First-principles data

* (3 NH$_2$ + 1 NH$_3$) per 4 top Al atoms on AlN(0001), reaction N-H* + Mo(cht)(CO)3 → N-Mo(CO)3(cht·H)* (Mo(cht)(CO)3 = tricarbonyl(cycloheptatriene)molybdenum), 1.00 nm² surface unit cell: optB88-vdW//r2SCAN+rVV10 (remark: r2SCAN+rVV10 missed its lab check on barriers; the polar slab has an unscreened field) energy barrier with respect to the adsorbed state 2.59 eV, apparent activation energy relative to the separated reactants 1.76 eV